{"formula": "pseudomorphic W on Au(111)", "xc": "rev-vdW-DF2", "remark": "the same calculation in r2SCAN+rVV10 missed its lab check on wetting", "energy per atom to add monolayer 1 from the unstrained bulk metal (negative if it wets) [eV]": 1.82, "energy per atom to add monolayer 2 from the unstrained bulk metal [eV]": -0.08, "energy per atom to add monolayer 3 from the unstrained bulk metal [eV]": 0.44, "change in surface energy from the first monolayer, against the bulk metal [J/m²]": 3.94, "binding energy per atom of the first monolayer against free atoms (positive if bound) [eV]": 6.91, "energy per atom to bury the first monolayer under the substrate's top layer [eV]": -0.81}
{"formula": "pseudomorphic Os film on Ta(100)", "xc": "PBEsol", "remark": "the same calculation in r2SCAN+rVV10 missed its lab check on wetting", "energy per atom to add monolayer 1 from the unstrained bulk metal (negative if it wets) [eV]": -0.22, "energy per atom to add monolayer 2 from the unstrained bulk metal [eV]": 1.06, "energy per atom to add monolayer 3 from the unstrained bulk metal [eV]": 0.99, "change in surface energy from the first monolayer, against the bulk metal [J/m²]": -0.33, "binding energy per atom of the first monolayer against free atoms (positive if bound) [eV]": 9.68, "energy per atom to bury the first monolayer under the substrate's top layer [eV]": -0.05}
{"formula": "pseudomorphic Nb overlayer on single-layer MoS₂", "xc": "rev-vdW-DF2", "remark": "the same calculation in r2SCAN+rVV10 missed its lab check on wetting", "energy per atom to add monolayer 1 from the unstrained bulk metal (negative if it wets) [eV]": 1.60, "energy per atom to add monolayer 2 from the unstrained bulk metal [eV]": -0.06, "energy per atom to add monolayer 3 from the unstrained bulk metal [eV]": 0.03, "change in surface energy from the first monolayer, against the bulk metal [J/m²]": 2.95}
{"formula": "pseudomorphic Nb film on Ag(100)", "xc": "rev-vdW-DF2", "remark": "the same calculation in r2SCAN+rVV10 missed its lab check on wetting", "energy per atom to add monolayer 1 from the unstrained bulk metal (negative if it wets) [eV]": 1.39, "change in surface energy from the first monolayer, against the bulk metal [J/m²]": 2.63, "energy per atom to bury the first monolayer under the substrate's top layer [eV]": -0.75}
{"formula": "pseudomorphic Ni/fcc-Co(110)", "xc": "RPBE", "remark": "the same calculation in r2SCAN+rVV10 missed its lab check on wetting", "energy per atom to add monolayer 1 from the unstrained bulk metal (negative if it wets) [eV]": -0.12, "energy per atom to add monolayer 2 from the unstrained bulk metal [eV]": 0.01, "energy per atom to add monolayer 3 from the unstrained bulk metal [eV]": -0.01, "change in surface energy from the first monolayer, against the bulk metal [J/m²]": -0.22, "binding energy per atom of the first monolayer against free atoms (positive if bound) [eV]": 4.25, "energy per atom to bury the first monolayer under the substrate's top layer [eV]": 0.10}
{"formula": "pseudomorphic W on monolayer WSe2", "xc": "PBEsol", "remark": "the same calculation in r2SCAN+rVV10 missed its lab check on wetting; a form with a torn or sheared substrate is lower", "energy per atom to add monolayer 1 from the unstrained bulk metal (negative if it wets) [eV]": 4.41, "energy per atom to add monolayer 2 from the unstrained bulk metal [eV]": -0.84, "change in surface energy from the first monolayer, against the bulk metal [J/m²]": 7.62, "binding energy per atom of the first monolayer against free atoms (positive if bound) [eV]": 4.73}
{"formula": "pseudomorphic Rh on V(100)", "xc": "RPBE", "remark": "the same calculation in r2SCAN+rVV10 missed its lab check on wetting; the slab's magnetism may be an artefact", "energy per atom to add monolayer 1 from the unstrained bulk metal (negative if it wets) [eV]": -1.24, "energy per atom to add monolayer 2 from the unstrained bulk metal [eV]": 0.78, "energy per atom to add monolayer 3 from the unstrained bulk metal [eV]": 0.10, "change in surface energy from the first monolayer, against the bulk metal [J/m²]": -2.17, "binding energy per atom of the first monolayer against free atoms (positive if bound) [eV]": 6.22, "energy per atom to bury the first monolayer under the substrate's top layer [eV]": 0.52}
{"formula": "pseudomorphic Au film on Mo(110)", "xc": "PBEsol", "remark": "the same calculation in r2SCAN+rVV10 missed its lab check on wetting", "energy per atom to add monolayer 1 from the unstrained bulk metal (negative if it wets) [eV]": -0.63, "energy per atom to add monolayer 2 from the unstrained bulk metal [eV]": -0.02, "energy per atom to add monolayer 3 from the unstrained bulk metal [eV]": 0.07, "change in surface energy from the first monolayer, against the bulk metal [J/m²]": -1.46, "binding energy per atom of the first monolayer against free atoms (positive if bound) [eV]": 4.36, "energy per atom to bury the first monolayer under the substrate's top layer [eV]": 1.37}
{"formula": "pseudomorphic Re on Rh(111)", "xc": "RPBE", "remark": "the same calculation in r2SCAN+rVV10 missed its lab check on wetting", "energy per atom to add monolayer 1 from the unstrained bulk metal (negative if it wets) [eV]": 0.26, "energy per atom to add monolayer 2 from the unstrained bulk metal [eV]": -0.11, "energy per atom to add monolayer 3 from the unstrained bulk metal [eV]": -0.03, "change in surface energy from the first monolayer, against the bulk metal [J/m²]": 0.64, "binding energy per atom of the first monolayer against free atoms (positive if bound) [eV]": 6.79, "energy per atom to bury the first monolayer under the substrate's top layer [eV]": -0.74}
{"formula": "pseudomorphic Al film on Rh(110)", "xc": "rev-vdW-DF2", "remark": "the same calculation in r2SCAN+rVV10 missed its lab check on wetting", "energy per atom to add monolayer 1 from the unstrained bulk metal (negative if it wets) [eV]": -2.09, "energy per atom to add monolayer 2 from the unstrained bulk metal [eV]": -0.16, "energy per atom to add monolayer 3 from the unstrained bulk metal [eV]": -0.19, "change in surface energy from the first monolayer, against the bulk metal [J/m²]": -3.26, "binding energy per atom of the first monolayer against free atoms (positive if bound) [eV]": 5.44, "energy per atom to bury the first monolayer under the substrate's top layer [eV]": 0.21}
{"formula": "pseudomorphic Fe film on Mo(110)", "xc": "RPBE", "remark": "the same calculation in r2SCAN+rVV10 missed its lab check on wetting", "energy per atom to add monolayer 1 from the unstrained bulk metal (negative if it wets) [eV]": -0.04, "energy per atom to add monolayer 2 from the unstrained bulk metal [eV]": 0.03, "energy per atom to add monolayer 3 from the unstrained bulk metal [eV]": 0.17, "change in surface energy from the first monolayer, against the bulk metal [J/m²]": -0.10, "binding energy per atom of the first monolayer against free atoms (positive if bound) [eV]": 4.31, "energy per atom to bury the first monolayer under the substrate's top layer [eV]": 0.42}
{"formula": "pseudomorphic Re film on W(110)", "xc": "r2SCAN+rVV10", "remark": "this method missed its lab check on wetting", "energy per atom to add monolayer 1 from the unstrained bulk metal (negative if it wets) [eV]": -0.02, "energy per atom to add monolayer 2 from the unstrained bulk metal [eV]": 0.19, "energy per atom to add monolayer 3 from the unstrained bulk metal [eV]": 0.22, "change in surface energy from the first monolayer, against the bulk metal [J/m²]": -0.04, "binding energy per atom of the first monolayer against free atoms (positive if bound) [eV]": 7.98, "energy per atom to bury the first monolayer under the substrate's top layer [eV]": 0.26}
{"formula": "pseudomorphic Ir overlayer on single-layer MoS₂", "xc": "rev-vdW-DF2", "remark": "the same calculation in r2SCAN+rVV10 missed its lab check on wetting", "energy per atom to add monolayer 1 from the unstrained bulk metal (negative if it wets) [eV]": 2.80, "energy per atom to add monolayer 2 from the unstrained bulk metal [eV]": 0.71, "energy per atom to add monolayer 3 from the unstrained bulk metal [eV]": 0.65, "change in surface energy from the first monolayer, against the bulk metal [J/m²]": 5.16, "binding energy per atom of the first monolayer against free atoms (positive if bound) [eV]": 4.91}
{"formula": "pseudomorphic Hf film on W(100)", "xc": "PBEsol", "remark": "the same calculation in r2SCAN+rVV10 missed its lab check on wetting", "energy per atom to add monolayer 1 from the unstrained bulk metal (negative if it wets) [eV]": -1.58, "energy per atom to add monolayer 2 from the unstrained bulk metal [eV]": 0.13, "energy per atom to add monolayer 3 from the unstrained bulk metal [eV]": 0.09, "change in surface energy from the first monolayer, against the bulk metal [J/m²]": -2.54, "binding energy per atom of the first monolayer against free atoms (positive if bound) [eV]": 8.64, "energy per atom to bury the first monolayer under the substrate's top layer [eV]": 1.98}
{"formula": "pseudomorphic Re film on Pd(111)", "xc": "RPBE", "remark": "the same calculation in r2SCAN+rVV10 missed its lab check on wetting; the slab's magnetism may be an artefact", "energy per atom to add monolayer 1 from the unstrained bulk metal (negative if it wets) [eV]": 0.90, "energy per atom to add monolayer 2 from the unstrained bulk metal [eV]": -0.40, "energy per atom to add monolayer 3 from the unstrained bulk metal [eV]": 0.11, "change in surface energy from the first monolayer, against the bulk metal [J/m²]": 2.10, "binding energy per atom of the first monolayer against free atoms (positive if bound) [eV]": 6.14, "energy per atom to bury the first monolayer under the substrate's top layer [eV]": -0.87}
{"formula": "pseudomorphic V film on Fe(100)", "xc": "rev-vdW-DF2", "remark": "the same calculation in r2SCAN+rVV10 missed its lab check on wetting", "energy per atom to add monolayer 1 from the unstrained bulk metal (negative if it wets) [eV]": -0.09, "energy per atom to add monolayer 2 from the unstrained bulk metal [eV]": -0.05, "energy per atom to add monolayer 3 from the unstrained bulk metal [eV]": -0.05, "change in surface energy from the first monolayer, against the bulk metal [J/m²]": -0.18, "energy per atom to bury the first monolayer under the substrate's top layer [eV]": -0.22}
{"formula": "pseudomorphic Rh on monolayer WS2", "xc": "PBEsol", "remark": "the same calculation in r2SCAN+rVV10 missed its lab check on wetting", "energy per atom to add monolayer 1 from the unstrained bulk metal (negative if it wets) [eV]": 1.94, "energy per atom to add monolayer 2 from the unstrained bulk metal [eV]": 1.04, "energy per atom to add monolayer 3 from the unstrained bulk metal [eV]": 0.55, "change in surface energy from the first monolayer, against the bulk metal [J/m²]": 3.63, "binding energy per atom of the first monolayer against free atoms (positive if bound) [eV]": 4.73}
{"formula": "pseudomorphic Ir on Zn(0001)", "xc": "r2SCAN+rVV10", "remark": "this method missed its lab check on wetting", "energy per atom to add monolayer 1 from the unstrained bulk metal (negative if it wets) [eV]": 0.70, "energy per atom to add monolayer 2 from the unstrained bulk metal [eV]": 0.43, "energy per atom to add monolayer 3 from the unstrained bulk metal [eV]": 0.15, "change in surface energy from the first monolayer, against the bulk metal [J/m²]": 1.93, "binding energy per atom of the first monolayer against free atoms (positive if bound) [eV]": 6.88, "energy per atom to bury the first monolayer under the substrate's top layer [eV]": -0.65}
{"formula": "pseudomorphically strained Au thin film on an adsorbate-free TiN(100) substrate", "xc": "r2SCAN+rVV10", "remark": "this method missed its lab check on wetting", "energy per atom to add monolayer 1 from the unstrained bulk metal (negative if it wets) [eV]": 0.45, "energy per atom to add monolayer 2 from the unstrained bulk metal [eV]": 0.28, "energy per atom to add monolayer 3 from the unstrained bulk metal [eV]": -0.01, "change in surface energy from the first monolayer, against the bulk metal [J/m²]": 0.81, "binding energy per atom of the first monolayer against free atoms (positive if bound) [eV]": 3.37}
{"formula": "pseudomorphic Pb on Zr(0001)", "xc": "r2SCAN+rVV10", "remark": "this method missed its lab check on wetting; the slab's magnetism may be an artefact", "energy per atom to add monolayer 1 from the unstrained bulk metal (negative if it wets) [eV]": -0.87, "energy per atom to add monolayer 2 from the unstrained bulk metal [eV]": 0.13, "energy per atom to add monolayer 3 from the unstrained bulk metal [eV]": 0.06, "change in surface energy from the first monolayer, against the bulk metal [J/m²]": -1.53, "binding energy per atom of the first monolayer against free atoms (positive if bound) [eV]": 3.97, "energy per atom to bury the first monolayer under the substrate's top layer [eV]": 0.60}
{"formula": "pseudomorphic Rh film on Hf(0001)", "xc": "rev-vdW-DF2", "remark": "the same calculation in r2SCAN+rVV10 missed its lab check on wetting", "energy per atom to add monolayer 1 from the unstrained bulk metal (negative if it wets) [eV]": -0.83, "energy per atom to add monolayer 2 from the unstrained bulk metal [eV]": 1.40, "energy per atom to add monolayer 3 from the unstrained bulk metal [eV]": 0.41, "change in surface energy from the first monolayer, against the bulk metal [J/m²]": -1.51, "binding energy per atom of the first monolayer against free atoms (positive if bound) [eV]": 6.94, "energy per atom to bury the first monolayer under the substrate's top layer [eV]": -0.10}
{"formula": "pseudomorphic Os film on Pt(110)", "xc": "PBEsol", "remark": "the same calculation in r2SCAN+rVV10 missed its lab check on wetting", "energy per atom to add monolayer 1 from the unstrained bulk metal (negative if it wets) [eV]": 1.22, "energy per atom to add monolayer 2 from the unstrained bulk metal [eV]": 0.08, "energy per atom to add monolayer 3 from the unstrained bulk metal [eV]": 0.21, "change in surface energy from the first monolayer, against the bulk metal [J/m²]": 1.80, "binding energy per atom of the first monolayer against free atoms (positive if bound) [eV]": 8.24, "energy per atom to bury the first monolayer under the substrate's top layer [eV]": -0.72}
{"formula": "pseudomorphic Ru film on Cu(110)", "xc": "RPBE", "remark": "the same calculation in r2SCAN+rVV10 missed its lab check on wetting", "energy per atom to add monolayer 1 from the unstrained bulk metal (negative if it wets) [eV]": 1.43, "energy per atom to add monolayer 2 from the unstrained bulk metal [eV]": -0.26, "energy per atom to add monolayer 3 from the unstrained bulk metal [eV]": 0.45, "change in surface energy from the first monolayer, against the bulk metal [J/m²]": 2.41, "binding energy per atom of the first monolayer against free atoms (positive if bound) [eV]": 4.54, "energy per atom to bury the first monolayer under the substrate's top layer [eV]": -0.59}
{"formula": "pseudomorphic Ti on Pd(111)", "xc": "PBEsol", "remark": "the same calculation in r2SCAN+rVV10 missed its lab check on wetting", "energy per atom to add monolayer 1 from the unstrained bulk metal (negative if it wets) [eV]": -0.30, "energy per atom to add monolayer 2 from the unstrained bulk metal [eV]": -0.08, "energy per atom to add monolayer 3 from the unstrained bulk metal [eV]": 0.13, "change in surface energy from the first monolayer, against the bulk metal [J/m²]": -0.73, "binding energy per atom of the first monolayer against free atoms (positive if bound) [eV]": 6.12, "energy per atom to bury the first monolayer under the substrate's top layer [eV]": -1.21}
{"formula": "pseudomorphic Ag on Rh(110)", "xc": "PBEsol", "remark": "the same calculation in r2SCAN+rVV10 missed its lab check on wetting", "energy per atom to add monolayer 1 from the unstrained bulk metal (negative if it wets) [eV]": -0.48, "energy per atom to add monolayer 2 from the unstrained bulk metal [eV]": -0.02, "energy per atom to add monolayer 3 from the unstrained bulk metal [eV]": 0.06, "change in surface energy from the first monolayer, against the bulk metal [J/m²]": -0.76, "binding energy per atom of the first monolayer against free atoms (positive if bound) [eV]": 3.57, "energy per atom to bury the first monolayer under the substrate's top layer [eV]": 1.34}
{"formula": "pseudomorphically strained Rh thin film on an adsorbate-free ZrN(100) substrate", "xc": "rev-vdW-DF2", "remark": "the same calculation in r2SCAN+rVV10 missed its lab check on wetting", "energy per atom to add monolayer 1 from the unstrained bulk metal (negative if it wets) [eV]": 0.84, "energy per atom to add monolayer 2 from the unstrained bulk metal [eV]": 0.54, "energy per atom to add monolayer 3 from the unstrained bulk metal [eV]": -0.34, "change in surface energy from the first monolayer, against the bulk metal [J/m²]": 1.29, "binding energy per atom of the first monolayer against free atoms (positive if bound) [eV]": 5.27}
{"formula": "pseudomorphic Hf on Mg(0001)", "xc": "r2SCAN+rVV10", "remark": "this method missed its lab check on wetting", "energy per atom to add monolayer 1 from the unstrained bulk metal (negative if it wets) [eV]": 1.08, "energy per atom to add monolayer 2 from the unstrained bulk metal [eV]": -0.28, "energy per atom to add monolayer 3 from the unstrained bulk metal [eV]": 0.13, "change in surface energy from the first monolayer, against the bulk metal [J/m²]": 1.98, "binding energy per atom of the first monolayer against free atoms (positive if bound) [eV]": 5.61, "energy per atom to bury the first monolayer under the substrate's top layer [eV]": -0.58}
{"formula": "pseudomorphic Os film on W(110)", "xc": "r2SCAN+rVV10", "remark": "this method missed its lab check on wetting", "energy per atom to add monolayer 1 from the unstrained bulk metal (negative if it wets) [eV]": 0.12, "energy per atom to add monolayer 2 from the unstrained bulk metal [eV]": 0.64, "energy per atom to add monolayer 3 from the unstrained bulk metal [eV]": 0.45, "change in surface energy from the first monolayer, against the bulk metal [J/m²]": 0.28, "binding energy per atom of the first monolayer against free atoms (positive if bound) [eV]": 8.44, "energy per atom to bury the first monolayer under the substrate's top layer [eV]": 0.59}
{"formula": "pseudomorphic Al film on Ta(100)", "xc": "r2SCAN+rVV10", "remark": "this method missed its lab check on wetting", "energy per atom to add monolayer 1 from the unstrained bulk metal (negative if it wets) [eV]": -1.34, "energy per atom to add monolayer 2 from the unstrained bulk metal [eV]": 0.25, "energy per atom to add monolayer 3 from the unstrained bulk metal [eV]": -0.16, "change in surface energy from the first monolayer, against the bulk metal [J/m²]": -1.98, "binding energy per atom of the first monolayer against free atoms (positive if bound) [eV]": 5.08, "energy per atom to bury the first monolayer under the substrate's top layer [eV]": 1.51}
{"formula": "pseudomorphic Fe film on Re(0001)", "xc": "RPBE", "remark": "the same calculation in r2SCAN+rVV10 missed its lab check on wetting", "energy per atom to add monolayer 1 from the unstrained bulk metal (negative if it wets) [eV]": 0.18, "energy per atom to add monolayer 2 from the unstrained bulk metal [eV]": -0.01, "energy per atom to add monolayer 3 from the unstrained bulk metal [eV]": 0.22, "change in surface energy from the first monolayer, against the bulk metal [J/m²]": 0.43, "binding energy per atom of the first monolayer against free atoms (positive if bound) [eV]": 4.09, "energy per atom to bury the first monolayer under the substrate's top layer [eV]": 0.27}
{"formula": "pseudomorphic Ag on Au(110)", "xc": "PBEsol", "remark": "the same calculation in r2SCAN+rVV10 missed its lab check on wetting", "energy per atom to add monolayer 1 from the unstrained bulk metal (negative if it wets) [eV]": -0.13, "energy per atom to add monolayer 2 from the unstrained bulk metal [eV]": 0.04, "energy per atom to add monolayer 3 from the unstrained bulk metal [eV]": -0.03, "change in surface energy from the first monolayer, against the bulk metal [J/m²]": -0.18, "binding energy per atom of the first monolayer against free atoms (positive if bound) [eV]": 3.22, "energy per atom to bury the first monolayer under the substrate's top layer [eV]": 0.02}
{"formula": "pseudomorphic Au on Zn(0001)", "xc": "r2SCAN+rVV10", "remark": "this method missed its lab check on wetting", "energy per atom to add monolayer 1 from the unstrained bulk metal (negative if it wets) [eV]": 0.33, "energy per atom to add monolayer 2 from the unstrained bulk metal [eV]": 0.39, "energy per atom to add monolayer 3 from the unstrained bulk metal [eV]": 0.38, "change in surface energy from the first monolayer, against the bulk metal [J/m²]": 0.90, "binding energy per atom of the first monolayer against free atoms (positive if bound) [eV]": 3.49, "energy per atom to bury the first monolayer under the substrate's top layer [eV]": -0.02}